First-principles data

ZnTiMoP3O12 (space group R3c) by r2SCAN+U => energy above hull 40 meV/atom, density 3.64 g/cm³